{"formula": "TiN(100) (clean surface)", "case": "reaction RuO4 → RuO3* + O* at a full inhibitor layer of isopropanol (bound by iPrOH → C3H7O* + ½ H2; 5.0 per nm²), 1.78 nm² surface unit cell", "xc": "rev-vdW-DF2//r²SCAN+rVV10", "remark": "not checked against measurements; from a constrained structure, not a true saddle; its electronic state is in doubt; other bonds change too", "transition-state energy relative to the separated reactants [eV]": -3.03, "transition-state energy relative to the adsorbed state [eV]": 0.76, "increase in TS energy caused by the inhibitor, relative to the uninhibited surface, each at its best site [eV]": 2.59}
{"formula": "pristine Cu(111)", "case": "reaction Hf(NMe2)4 → C8H23HfN4* + H* (by C-H scission; Hf(NMe2)4 = tetrakis(dimethylamido)hafnium) at a full inhibitor layer of methanesulfonic acid (bound by MeSO3H → CH3SO3* + ½ H2; 5.4 per nm²), less one molecule per cell,, 1.48 nm² surface unit cell", "xc": "r²SCAN+rVV10", "remark": "an unconfirmed saddle; the inhibitors move aside, over an unknown barrier; the reference layer relaxed to a lower form", "Bader charge of the reacting Cu atom at the transition state [e]": 0.04, "Bader charge of the reacting C atom at the transition state [e]": 0.54, "Bader charge of the reacting H atom at the transition state [e]": -0.13}
{"formula": "gas-phase reaction CH2CHCHCH2 → CH2CCCH2 + H2", "xc": "transition-state theory on r²SCAN-D4//PBE0-D3(BJ) with Lindemann falloff", "remark": "the same calculation in ωB97M-V missed its lab check on main-group rates", "log10 k (s⁻¹) at 300 °C in 100 Pa N₂": -27.4}
{"formula": "Ru₂Si", "sg": "Pnma, #62", "case": "ruthenium self-interstitial (Ruᵢ)", "xc": "RPBE", "remark": "not checked against measurements; its lowest form is Ru on Si's site plus Si interstitial", "E_f,eff (300 °C, stoichiometric composition) [eV]": 3.30, "binding energy of the complex for Ru on Si's site and Si interstitial (energy cost of separating the pair) [eV]": 0.51}
{"formula": "a-In–Ga–Zn–O with cation ratio In:Ga:Zn = 4:1:1", "case": "O atom (of a hydroxyl; neighbours In at 2.12 Å (which has 6 O), Zn at 2.13 Å (5 O), In at 2.31 Å (6 O); H at 0.973 Å; 0.97 Å from the defect) at interstitial H (charge -1; as a hydroxyl; nearest metals In at 2.5 Å, Zn at 2.6 Å, In at 2.7 Å, In at 2.7 Å and In at 3.0 Å)", "xc": "r²SCAN ΔSCF", "remark": "a learned potential made the glass; it may ionize in a larger cell; metals trap two of the electrons, and in HSE06 such forms are almost never as stable as charge +1; without the cell's charged background, about 0.2 eV higher per unit of positive charge", "O 1s BE shift vs. mean O BE of the defect-free film [eV]": 0.94}
{"formula": "the aqueous cleavage of the Si-Br bond of SiH2(SiH3)-Br (a cluster model of silicon after a halogen's etch) by HF2⁻", "case": "3 further explicit waters, etchant at 1 mol/L, associative path", "xc": "r²SCAN-D4/SMD//B3LYP-D4", "remark": "this method missed its lab check; rough, as its top isn't a saddle", "ΔG‡ at 25 °C (maximum rise in G from the reactants or any prior minimum) [kJ/mol]": 30.5, "base-10 logarithm of the per-bond Eyring rate in s⁻¹ at 25 °C and an etchant concentration of 1 mol L⁻¹": 7.5}
{"formula": "amorphous SiO₂ surface bearing 4.1 OH groups per nm²", "case": "Hf(NO3)4 adsorbed on a full inhibitor layer of bis(dimethylamino)dimethylsilane (bound by SiMe2(NMe2)2 + H* → SiC4H12N* + C2H7N; 2.1 per nm²), 1.45 nm² surface unit cell", "xc": "transition-state theory on optB88-vdW//r²SCAN+rVV10", "remark": "not checked against measurements; one patch of a glass that a learned potential made; the slab has a lower form; with estimated vibrations", "log10 of the rate coefficient for molecular desorption in s⁻¹ at 150 °C": 10.0, "log10 of the rate coefficient for molecular desorption in s⁻¹ at 250 °C": 11.5, "log10 of the rate coefficient for molecular desorption in s⁻¹ at 350 °C": 12.5}
{"formula": "diamond cubic Si", "sg": "Fd-3m", "case": "Ge on Si's site next to a vacancy of Si, charge -1, spin 3/2, about C3v symmetry, nucleus: Si with 4 Si at 2.36 to 2.37 Å, 2.37 Å from the atom with the most spin, mean of 3 alike", "xc": "DD-PBE0 on HSE06 geometries", "remark": "the ground state is unsure", "spin density integrated over the atom's Voronoi cell [electrons]": 0.045}
{"formula": "dissociation of adsorbed C₂H₂ into 2 adsorbed CH on the Al-terminated Al₃Ti(110) surface", "xc": "rev-vdW-DF2", "remark": "not checked against measurements", "ΔE_rxn (species adsorbed separately) [eV]": 0.17}
{"formula": "pristine W(110)", "case": "(cyclopentadienyl)tris(dimethylamido)hafnium adsorbed on a full inhibitor layer of benzotriazole (bound by benzotriazole → C6H5N3*; 2.0 per nm²), lateral cell area 1.48 nm², under 10 Pa of gas", "xc": "transition-state theory on optB88-vdW//r²SCAN+rVV10", "remark": "not checked against measurements; the adsorbed precursor has a lower state, perhaps behind a barrier; with estimated vibrations", "log10 θ_eq of the intact molecule at 250 °C, neglecting reactions": -3.2}
{"formula": "β-Ga2O3 (C2/m) with Cl on 2.78% of the O sites (1.6×10²¹ cm⁻³)", "case": "periodic array of neutral dopants, site beside 3 Ga (1 of them tetrahedral), at the undoped r2SCAN lattice, site symmetry m, no spin-orbit coupling", "xc": "LAK on r²SCAN geometries", "remark": "the same calculation in HSE06 missed its lab check", "ε_F − ε_v [eV]": 4.589, "increase in the optical gap ΔE_g,opt [eV]": 1.357, "optical m* for n-type carriers [m_e]": 0.487, "bare free-carrier plasmon energy [eV]": 2.12}
{"formula": "wurtzite-structure GaN containing 8.33 at.% calcium and 8.33 at.% titanium relative to total cations", "case": "zero stress, one Ga₄₀Ca₄Ti₄N₄₈ SQS supercell, coherent switching path through the planar layered-hexagonal structure", "xc": "HSE06 on r²SCAN+rVV10 geometries", "remark": "not checked against measurements", "polarization switching barrier [meV per formula unit]": 359.2}
{"formula": "HfO₂ + 3.12 at.% Mg (cation basis), orthorhombic Pbca, antipolar, with 1.56% of O sites empty to balance the dopant charge", "case": "Hf₃₁MgO₆₃ SQS supercell, one configuration, matched to the polar phase's (001) plane at -2% biaxial strain, own lowest-energy orientation", "xc": "GGA-PBEsol", "remark": "not checked against measurements", "calculated E_g (counting any defect levels) [eV]": 3.90}
{"formula": "a-In–Ga–Zn–O with cation ratio In:Ga:Zn = 2:1:3", "case": "Zn atom (bonded to 4 O at 1.92 to 2.13 Å) (the lower in coupling of 2 such), defect-free, melt-quenched sample 2", "xc": "LAK on r²SCAN geometries", "remark": "such values missed their lab check; a learned potential made the glass; the sign means little, as η is near 1", "⁶⁷Zn NQCC (C_Q) [MHz]": -25.9}
{"formula": "polar Pca2₁ orthorhombic HfO₂", "case": "in-plane lattice fixed to the polar phase's (001) plane at +1% biaxial strain, most stable orientation of this phase", "xc": "r²SCAN+rVV10", "crystal volume per cation-sublattice site [Å³]": 33.41, "in-plane film stress, averaged over the two in-plane directions (tensile > 0) [GPa]": 3.1}
{"formula": "rutile TiO2 with 2 Al for Ti and 1 O vacancy in 16 formula units", "case": "lowest arrangement found, (101) film clamped to the lattice of MoO2, space group P1, the ideal rutile cell's axes", "xc": "PBEsol on r²SCAN+rVV10 geometries", "remark": "not checked against measurements; the rutile cell can't hold a distortion that may lower it; for one orientation of the dopants", "average Born effective charge of O along the a axis [e]": -2.41, "bb component of the Born effective charge tensor averaged over O sites [e]": -2.54, "average dynamical effective charge of oxygen in the c direction [e]": -3.33}